Calculated properties

Formula & Space group & Case & experimental value & Method & Result \\
\hline
C$_2$GaMn$_3$ & P6$_3$/mmc & - & - & r2SCAN meta-GGA & atomic volume 10.5 Å^3/atom \\
Cd$_4$Cl$_{12}$CsRb$_3$ & Im-3 & - & - & r2SCAN+rVV10 & hydrogenic donor ionization energy E$_D$ 63.08 meV; hydrogenic donor radius 11.4 Å; total (electronic + ionic) dielectric constant ε$_0$ for screening of a point charge 11.3 \\
ThHf2ZrN4 & R-3m & (01-18) surface & - & r2SCAN meta-GGA & E$_{surf}$ 1.53 J/m2 \\
MoN$_3$TiV & P-62c & - & - & r2SCAN meta-GGA & D$_{calc}$ 7.02 g/cm³; E$_{compound}$ − E$_{competing}$ phases 12 meV/atom; cohesive energy of the solid 6.17 eV atom⁻¹; DOS at the Fermi level 0.07 per eV per atom \\
GeSi9 & I-4 & - & - & HSE06 hybrid DFT & calculated minimum direct band gap 1.83 eV; calculated band gap including spin-orbit coupling 1.09 eV \\
Cu$_2$HfNiTe$_8$ & P-3m1 & - & - & r2SCAN+rVV10 & magnetic moment per atom 0.00 μB/atom \\
N$_2$SrZr & R-3m & spin-restricted & - & r2SCAN meta-GGA & calculated VBM–CBM gap 0.63 eV \\
N$_3$O$_{13}$Ta$_7$ & R3m & - & - & r2SCAN meta-GGA & self-trapping energy of the electron polaron 0.44 eV; electron polaron level below the CBM 1.11 eV; small electron polaron binding energy on a metal or metalloid site 0.44 eV \\
Ta2N3 & P-4m2 & - & - & r2SCAN meta-GGA & modulus of rigidity (G) 197 GPa; Young's modulus (Y) 500 GPa \\
Y2Fe3Si6 & P-3m1 & - & - & r2SCAN meta-GGA & K$_0$ 126 GPa \\
Ga$_3$Ir$_4$Ti & Im-3m & - & - & r2SCAN meta-GGA & formation energy per atom -0.59 eV atom⁻¹ \\
(001) Br$_4$Cl$_2$Na$_2$Th surface & P4$_2$/mnm & - & - & HSE06, as a correction to r2SCAN+rVV10 & HSE06 ionization potential 7.54 eV; HSE06 electron affinity 2.29 eV \\
Lu2(CN2)3 & P6/mmm & - & - & r2SCAN meta-GGA & K$_0$ 83 GPa \\
ThAu2AlSi & P4/nmm & (103) surface & - & r2SCAN meta-GGA & r2SCAN E$_{ads}$(NH$_3$, molecular) -1.13 eV \\
(0001) BCNTa$_6$ surface & P312 & - & - & r2SCAN meta-GGA & E$_{surf}$ 3.10 J/m2 \\
columbite O$_2$Ti & - & - & O2Ti (anatase, I41/amd): smallest direct gap 3.5 eV & HSE06 hybrid DFT & calculated minimum direct band gap 4.25 eV \\